{"compound": "Br8 Nb1 O2 Ta1 Tl2", "space_group": "P1", "method": "MACE-MPA-0 (machine-learned potential)", "remark": "doubtful: it includes the strain energy of another functional's geometry", "mixing energy relative to TlNbOBr4 and TlTaOBr4 in the C2 structure [meV atom⁻¹]": 0.969}